Q: What does r²SCAN+rVV10 give for a C atom (bonded to H and 2 O) of intact adsorbed HCOOH on fluorinated monoclinic HfO₂(001) surface with 7.6 bridging F atoms per nm² (0.95 nm⁻² coverage) (remark: one of several forms of this termination; the surface is metastable, as it has a lower form)?
A: The bond length C-H is 1.09 Å, the shortest bond length C-O is 1.25 Å, the longest bond length C-O is 1.27 Å and the height above the adsorbate-free surface's top heavy atom is 2.0 Å.

Task: estimate the r²SCAN+rVV10 result for a C atom (in C7H9Mn; bonded to H, 2 C and Mn; one of 4 alike) of the adsorbed product of the step Si-H* + Mn(EtCp)2 → Si-Mn(EtCp)* + EtCpH on H–Si(100)(2×1) with one Si–H bond per dimer atom (0.85 nm⁻² coverage) (remark: the product may have lower forms).
Answer: bond length C-H 1.08 Å, bond length C-C 1.42 Å, bond length C-Mn 2.32 Å and height above the adsorbate-free surface's top heavy atom 4.5 Å

Task: estimate the r²SCAN+rVV10 result for a C atom (in C6H18N3Zr; bonded to 3 H and C; one of 2 alike) of the adsorbed product of the step O-Zr(NEtMe)3* + NH3 → O-Zr(NH2)(NEtMe)2* + HNEtMe (earlier: Zr(NEtMe)4 binds at O-H and loses NEtMe as HNEtMe) on SiO₂(101) (α-cristobalite, single SiOH: 4.9 nm⁻²) (0.61 nm⁻² coverage) (remark: the product may have lower forms).
Answer: bond length C-H 1.09 Å, bond length C-C 1.53 Å and height above the adsorbate-free surface's top heavy atom 1.7 Å

Q: What does r²SCAN+rVV10 give for a C atom (in C2H6In; bonded to 3 H and In; one of 2 alike) of the adsorbed product of the step O-H* + InMe3 → O-InMe2* + CH4 on GaAs(110) with one OH on each surface Ga atom and one H on each surface As atom (0.74 nm⁻² coverage) (remark: the surface is metastable, as it has a lower form; the product may have lower forms)?
A: The bond length C-H is 1.09 Å, the bond length C-In is 2.16 Å and the height above the adsorbate-free surface's top heavy atom is 2.2 Å.